Calculated properties

hexagonal GeSb2Te4 (R-3m); DFT-r2SCAN (remark: doubtful); electronic density of states near the Fermi level (within about 0.2 eV): 0.304 states/eV per atom
Cd4ZnS3Se2 (Cm), As substituting for S (site 1 of 3), 1 in 9; rSCAN (remark: doubtful: the moment doesn't fit the electron count, so bands are partly filled on this k-mesh); cell spin magnetic moment: 0.555 μ_B; largest on-site spin moment: 0.125 μ_B
Al₄P₃As (112̄0) (No. 160), 3.9 Å thick; DFT-PBE; ionisation energy: 5.93 eV
Cu (copper), (110) surface plane, 6.3 Å thick; r²SCAN+rVV10 (remark: doubtful); electronic density of states near the Fermi level (within about 0.2 eV): 0.266 states/eV per atom